Simulation summary

compound, case, method, remark, result
two-atom system of uncharged Sc and Tc in free space, "interaction energy as a fraction of the bare internuclear repulsion, lowest state identified", scalar-relativistic r2SCAN, not checked against measurements, screening function (0.6 Å apart) 0.0410; screening function (0.7 Å apart) 0.0281; screening function (0.8 Å apart) 0.0185
two-atom system of uncharged V and Ba in free space, "interaction energy as a fraction of the bare internuclear repulsion, lowest state identified", scalar-relativistic r2SCAN, not checked against measurements; r2SCAN's free V atom has a configuration that isn't the lowest in CCSD(T), screening function (1 Å apart) 0.00894; screening function (1.1 Å apart) 0.00637; screening function (1.2 Å apart) 0.00462; screening function (1.3 Å apart) 0.00331; screening function (1.4 Å apart) 0.00234; screening function (1.5 Å apart) 0.00164
an isolated pair of neutral Ne and Cr atoms, "lowest electronic state found, the interaction energy over the bare nuclei's repulsion", scalar-relativistic r2SCAN, not checked against measurements, screening function (0.9 Å apart) 0.0186; screening function (1 Å apart) 0.0138; screening function (1.1 Å apart) 0.00969; screening function (1.2 Å apart) 0.00671; screening function (1.3 Å apart) 0.00462; screening function (1.4 Å apart) 0.00321
two-atom system of uncharged Cr and Hf in free space, "interaction energy as a fraction of the bare internuclear repulsion, lowest state identified", scalar-relativistic r2SCAN, not checked against measurements, screening function (0.3 Å apart) 0.115; screening function (0.35 Å apart) 0.0895; screening function (0.4 Å apart) 0.0694; screening function (0.45 Å apart) 0.0541; screening function (0.5 Å apart) 0.0428; screening function (0.6 Å apart) 0.0277